DFT results

We ran r2SCAN ΔSCF on r2SCAN+rVV10 geometries on an O atom (in C2H3O2; bonded to C, and to C of the surface; one of 2 alike) of reacted acetic acid (split into C2H3O2 (on C) and H (on C)) on bare (100) face of diamond, reconstructed 2×1 with symmetric dimers (coverage 0.99 × 10¹⁴ cm⁻²) (remark: not checked against measurements; other products may be lower) and found that its O 1s XPS chemical shift referenced to the O atom bonded to C in the free AcOH molecule is -0.69 eV, its initial-state contribution to the O 1s core-level shift relative to O bonded to C in gas-phase AcOH is 1.67 eV and its final-state term of ΔBE(O 1s) vs. gas-phase AcOH (reference O bonded to C) is -2.36 eV. When an O atom (neighbours Zn at 1.91 Å (which has 4 O), Zn at 1.93 Å (4 O), Zn at 1.97 Å (4 O), In at 2.27 Å (6 O); 3.56 Å from the defect) at an O vacancy holding one H (charge +1; as H on metal; the missing O was bonded to 1 In and 3 Zn; nearest metals In at 1.8 Å, Zn at 2.1 Å, Zn at 2.2 Å, Zn at 2.2 Å and In at 3.3 Å) in a-In-Zn-O (cation ratio In:Zn = 1:3) is calculated with HSE06 ΔSCF on r2SCAN geometries (remark: not checked against measurements; a learned potential made the glass; without the cell's charged background, about 0.2 eV higher per unit of positive charge), the ΔBE(O 1s) relative to the O mean in the defect-free film is -0.32 eV. We ran r2SCAN ΔSCF on r2SCAN+rVV10 geometries on an O atom (in a molecule with no bond to the surface; bonded to H and O; donating an H bond to O; one of 2 alike) of intact adsorbed H2O2 on (101) surface of α-cristobalite SiO2 bearing 2.4 trimethylsiloxy and 2.4 OH groups per square nanometer (coverage 0.61 × 10¹⁴ cm⁻²) (remark: not checked against measurements; one of several forms of this termination; at best metastable, as a reacted form is lower; less sure, as electrons probably drifted into a level that the hole pulls down) and found that its O 1s BE shift (ref. O bound to H and O in H2O2 gas) is -2.46 eV and its ΔE_final O 1s vs. O bonded to H and O in H2O2 vapour is -1.70 eV. We ran LAK ΔSCF on r2SCAN geometries on an O atom (neighbours Ga at 1.84 Å (which has 4 O), Ga at 1.87 Å (3 O), Zn at 1.95 Å (4 O); 2.62 Å from the defect) at an O vacancy holding two H (charge 0; as two H on metals; the missing O was bonded to 2 Ga and 1 Zn; nearest metals Ga at 1.7 Å, Ga at 1.9 Å, Zn at 2.0 Å, Zn at 3.0 Å and Ga at 3.1 Å) in a-Ga-Zn-O (cation ratio Ga:Zn = 2:1) (remark: not checked against measurements; a learned potential made the glass) and found that its ΔBE(O 1s) relative to the O mean in the defect-free film is -0.06 eV. When a surface O atom (bonded to 3 La, and to Al of the adsorbate; 0.4 Å below the adsorbate-free surface's top heavy atom) beside the adsorbed product of the step O-H* + O-AlMe2* → (O)2AlMe* + CH4 (earlier: AlMe3 monomer binds at O-H and loses Me as CH4) on hydroxylated (0001) surface of hexagonal La2O3 with 10.0 OH groups per nm² (coverage 0.83 × 10¹⁴ cm⁻²) is calculated with HSE06 ΔSCF on r2SCAN+rVV10 geometries (remark: its lab check passed, but had no case like this; one of several forms of this termination; the surface is metastable, as it has a lower form; the substrate's O line converged slowly; the product may have lower forms; a little less sure, as it converged slowly), the O 1s chemical shift referenced to the substrate's own O 1s line is 0.60 eV. We ran PBEsol ΔSCF on r2SCAN geometries on the Al_Zr–Sr_Zr complex in monoclinic zirconia [P21/c] (charge -3, atom: O with 1 Al at 1.81 Å, 1 Zr at 2.02 Å and 1 Sr at 2.39 Å, 1.8 Å from the defect) (remark: such values missed their lab check) and found that its oxygen 1s core-electron binding energy minus its value at the same site in the defect-free lattice is -1.22 eV and its O 1s core-level binding energy shift relative to the average over O sites in the perfect crystal is -1.44 eV. When an O atom (of a hydroxyl; neighbours In at 2.20 Å (which has 4 O), Zn at 2.30 Å (5 O), In at 2.37 Å (6 O); H at 0.976 Å; 0.98 Å from the defect) at interstitial H (charge -1; as a hydroxyl; nearest metals Ga at 2.7 Å, Zn at 2.7 Å, In at 2.8 Å, In at 3.0 Å and In at 3.2 Å) in amorphous In-Ga-Zn oxide (In:Ga:Zn = 10:1:1) is calculated with LAK ΔSCF on r2SCAN geometries (remark: a learned potential made the glass; it may ionize in a larger cell; metals trap two of the electrons, and in HSE06 such forms are almost never as stable as charge +1; includes a lasting rearrangement of the glass; without the cell's charged background, about 0.2 eV higher per unit of positive charge), the ΔBE(O 1s) relative to the O mean in the defect-free film is 1.05 eV. When an O atom (bonded to 4 Zr at 2.19 to 2.36 Å; 4.5 Å from the defect's centre; 5.4 Å into the amorphous ZrO2 from the other interface) at an O vacancy (charge +2; 5.6 Å into the amorphous ZrO2 from the interface) in a stack of a-ZrO2-coated a-Al2O3 is calculated with HSE06 ΔSCF (remark: atoms' shifts narrowly missed their lab check; one small model of the interface; includes a wider rearrangement of the stack), the defect-induced shift in the O 1s binding energy of the same atom is 0.32 eV. We ran r2SCAN ΔSCF on HSE06 geometries on an O atom (bonded to 2 Si at 1.61 to 1.63 Å with an angle of 143°; 4.8 Å from the defect's centre; 1.1 Å into the amorphous SiO2 from the Si0.75Ge0.25/SiO2 interface at the channel's upper face) at a Si vacancy with added 3 H (charge 0; spin moment 1 μB; 2.9 Å into the Si0.75Ge0.25 from the Si0.75Ge0.25/SiO2 interface at the channel's upper face) in a stack of HfO2/SiO2 on s-Si0.75Ge0.25(001) (pseudomorphic to Si) (remark: atoms' shifts narrowly missed their lab check; one small model of the interface; the alloy is an ordered stand-in; the mean of any spin-split line) and found that its defect-induced shift in the O 1s binding energy of the same atom is 0.02 eV. We ran HSE06 ΔSCF on r2SCAN+rVV10 geometries on an O atom (in a molecule with no bond to the surface; bonded to C; accepting an H bond from N) of intact adsorbed acetic acid on a-Si3N4 surface at coverages of 4.3 nm⁻² for NH2 and 4.3 nm⁻² for NH (coverage 0.86 × 10¹⁴ cm⁻²) (remark: not checked against measurements; one small patch, and a learned potential made the glass; the surface is metastable, as it has a lower form) and found that its O 1s XPS chemical shift referenced to the O atom bonded to C in the free AcOH molecule is -2.29 eV. We ran r2SCAN ΔSCF on r2SCAN+rVV10 geometries on an O atom (in ClMoO2; bonded to Mo, and to Ti of the surface) of the adsorbed product of the step O-H* + MoO2Cl2 → O-MoO2Cl* + HCl on hydroxylated anatase TiO2(001), with 4.7 terminal OH per nm² (coverage 0.78 per nm²) (remark: not checked against measurements; the real surface's full reconstruction is left out; the product may have lower forms) and found that its O 1s XPS chemical shift referenced to the O atom bonded to Mo in the free MoO2Cl2 molecule is -1.96 eV and its initial-state contribution to the O 1s core-level shift relative to O bonded to Mo in gas-phase MoO2Cl2 is -0.38 eV. When an O atom (neighbours Ga at 2.02 Å (which has 5 O), In at 2.19 Å (5 O), In at 2.30 Å (6 O), In at 2.37 Å (6 O)) in a-In-Ga-O (cation ratio In:Ga = 3:1) (sample 6, generated by quenching, no defect introduced) is calculated with LAK ΔSCF on r2SCAN geometries (remark: not checked against measurements; a learned potential made the glass), the ΔBE(O 1s) relative to the O mean in the defect-free film is 0.19 eV. We ran HSE06 ΔSCF on an O atom (bonded to 2 Si at 1.63 to 1.65 Å with an angle of 123°; 3.4 Å from the defect's centre; 0.3 Å into the amorphous SiO2 from the interface) at interstitial H (charge 0; spin moment 1 μB; 0.1 Å into the 4H-SiC from the interface) in a stack of SiO2 on 4H-SiC(1-100) (remark: atoms' shifts narrowly missed their lab check; one small model of the interface; the mean of any spin-split line) and found that its O 1s XPS peak shift toward higher binding energy from the average position inside the amorphous SiO2 before the defect is introduced is -0.66 eV. When an O atom (neighbours Zn at 1.95 Å (which has 4 O), Zn at 2.00 Å (4 O), Zn at 2.05 Å (5 O), In at 2.34 Å (5 O); 2.66 Å from the defect) at an O vacancy holding one H (charge -1; as H on metal; the missing O was bonded to 1 In, 1 Ga and 1 Zn; nearest metals Ga at 1.8 Å, Zn at 1.9 Å, Zn at 2.5 Å, In at 2.7 Å and Ga at 3.6 Å) in amorphous multicomponent oxide with In, Ga and Zn cations in a mole ratio of 2:1:2 is calculated with LAK ΔSCF on r2SCAN geometries (remark: not checked against measurements; a learned potential made the glass; it may ionize in a larger cell; metals trap two of the electrons, and in HSE06 such forms are almost never as stable as charge +1; without the cell's charged background, about 0.2 eV higher per unit of positive charge), the ΔBE(O 1s) relative to the O mean in the defect-free film is -0.70 eV. We ran HSE06 ΔSCF on r2SCAN geometries on the O atom (of those within 4 Å) whose 1s level changes most at an O vacancy holding one H (charge +1) in a-In-Ga-O (cation ratio In:Ga = 1:5) (remark: not checked against measurements; a learned potential made the glass; without the cell's charged background, about 0.2 eV higher per unit of positive charge; some sites aren't minima in HSE06; some sites include a lasting rearrangement of the glass) and found that its mean O 1s core-level binding-energy shift over 24 sites (relative to the O mean in the defect-free film) is 0.28 eV, its O 1s BE shift vs. the defect-free film's O mean (lowest of 24 sites) is -0.50 eV, its highest of 24 site-resolved oxygen 1s binding-energy shifts, with the oxygen mean in the defect-free film taken as zero is 0.91 eV, its mean O 1s core-level binding-energy shift over the 11 sites bonded to 3 Ga (relative to the O mean in the defect-free film) is 0.27 eV and its O 1s core-level shift (CLS) from the mean O 1s binding energy of the defect-free film, averaged over the 10 sites with 1 In and 2 Ga nearest neighbours is 0.29 eV. We ran HSE06 ΔSCF on HSE06+D3(BJ) geometries on an O atom (bonded to 3 Hf at 1.97 to 2.20 Å; 2.1 Å from the defect's centre; 3.3 Å into the amorphous HfO2 from the interface) at an O vacancy (charge 0; 4.2 Å into the amorphous HfO2 from the interface) in a stack of non-crystalline HfO2 on top of a single WS2 monolayer (remark: atoms' shifts narrowly missed their lab check; one small model of the interface) and found that its defect-induced shift in the O 1s binding energy of the same atom is 0.38 eV. When an O atom (neighbours Ga at 1.90 Å (which has 4 O), Ga at 1.93 Å (4 O), Ga at 2.21 Å (5 O), In at 2.22 Å (6 O)) in amorphous multicomponent oxide with In, Ga and Zn cations in a mole ratio of 3:2:1 (sample 4, generated by quenching, no defect introduced) is calculated with HSE06 ΔSCF on r2SCAN geometries (remark: not checked against measurements; a learned potential made the glass), the ΔBE(O 1s) relative to the O mean in the defect-free film is 0.68 eV. We ran HSE06 ΔSCF on r2SCAN geometries on the P_Si–Vac_Hf complex in hafnium silicate [I41/amd] (charge -3, atom: O with 1 P at 1.50 Å and 1 Hf at 2.09 Å, 1.5 Å from the defect) (remark: such values missed their lab check) and found that its O 1s core-level shift relative to the perfect crystal is -0.60 eV. When an O atom (bonded to 1 Al at 1.74 Å and 2 Hf at 2.09 to 2.32 Å; 2.6 Å from the defect's centre; 1.0 Å into the amorphous HfO2 from the interface) at an O vacancy with added H (charge -1; 0.3 Å into the amorphous HfO2 from the interface) in a stack of amorphous HfO2 on amorphous Al2O3 is calculated with r2SCAN ΔSCF on HSE06 geometries (remark: atoms' shifts narrowly missed their lab check; one small model of the interface; includes a wider rearrangement of the stack), the defect-induced shift in the O 1s binding energy of the same atom is -0.17 eV. When an O atom (of a hydroxyl; neighbours In at 2.19 Å (which has 5 O), In at 2.19 Å (6 O), In at 2.25 Å (5 O); H at 0.969 Å; 0.97 Å from the defect) at interstitial H (charge +1; as a hydroxyl; nearest metals In at 2.5 Å, In at 2.6 Å, In at 2.7 Å, Ga at 2.7 Å and Zn at 3.0 Å) in amorphous multicomponent oxide with In, Ga and Zn cations in a mole ratio of 5:1:6 is calculated with r2SCAN ΔSCF (remark: a learned potential made the glass; without the cell's charged background, about 0.2 eV higher per unit of positive charge), the ΔBE(O 1s) relative to the O mean in the defect-free film is 2.09 eV. We ran HSE06 ΔSCF on an O atom (bonded to 2 Al at 1.77 to 1.78 Å and 1 Ga at 1.83 Å; 2.4 Å from the defect's centre; 0.2 Å into the amorphous Al2O3 from the interface) at an O vacancy (charge 0; 1.9 Å into the amorphous Al2O3 from the interface) in a stack of a-Al2O3-coated a-InGa3Zn2O8 (remark: atoms' shifts narrowly missed their lab check; one small model of the interface) and found that its O 1s XPS peak shift toward higher binding energy from the average position inside the amorphous Al2O3 before the defect is introduced is 0.01 eV. We ran PBEsol ΔSCF on r2SCAN geometries on an O atom (bonded to 1 Zr at 2.02 Å and 3 Ti at 2.07 to 2.12 Å; 2.9 Å from the defect's centre; 1.1 Å outside the electrode's outer plane that the polarization points towards) at Cl on O's site (1.6 Å into the orthorhombic Hf0.5Zr0.5O2 from the electrode's outer plane that the polarization points towards) in a stack of orthorhombic Hf0.5Zr0.5O2 between TiN(111) electrodes (remark: atoms' shifts narrowly missed their lab check; one small model of the interface; includes a wider rearrangement of the stack; atoms move off their sites; the stack's own moments are left out; the shift's zero is unsure by a few tenths of an eV) and found that its O 1s core-level shift from the average 3–5.5 Å-from-metal line of undefected orthorhombic Hf0.5Zr0.5O2 is -0.27 eV, its initial-state part of the O 1s shift (relative to the mean line 3 to 5.5 Å from the metal in the orthorhombic Hf0.5Zr0.5O2 without the defect) is 0.10 eV and its final-state (screening) part of the O 1s shift (relative to the mean line 3 to 5.5 Å from the metal in the orthorhombic Hf0.5Zr0.5O2 without the defect) is -0.37 eV. When Re_Mg in magnesium oxide (charge -1, atom: O with 5 Mg at 1.98 to 2.08 Å and 1 Re at 2.26 Å, 2.3 Å from the defect) is calculated with HSE06 ΔSCF on r2SCAN geometries (remark: such values missed their lab check), the O 1s core-level shift relative to the perfect crystal is -0.54 eV. When a hydroxyl's O at an O vacancy holding two H (charge +2) in amorphous multicomponent oxide with In, Ga and Zn cations in a mole ratio of 1:3:6 is calculated with r2SCAN ΔSCF (remark: a learned potential made the glass; without the cell's charged background, about 0.2 eV higher per unit of positive charge; some sites aren't minima in HSE06; some sites include a lasting rearrangement of the glass), the mean O 1s core-level binding-energy shift over 8 sites (relative to the O mean in the defect-free film) is 1.54 eV, the O 1s BE shift vs. the defect-free film's O mean (lowest of 8 sites) is 1.00 eV and the highest of 8 site-resolved oxygen 1s binding-energy shifts, with the oxygen mean in the defect-free film taken as zero is 2.09 eV.